r2SCAN+rVV10 gives a barium substitutional on gallium in ordered Ga<sub>0.5</sub>Al<sub>0.5</sub>Sb in P-4m2, no. 115 (ordered phase of the alloy) a d<sub>min</sub>(Ba–Sb), q = 0 of 3.20 angstrom, a Ba off-site displacement, q = 0 of 1.19 angstrom, a d<sub>min</sub>(Ba–Sb), q = -1 of 3.17 angstrom and a Ba off-site displacement, q = -1 of 1.31 angstrom.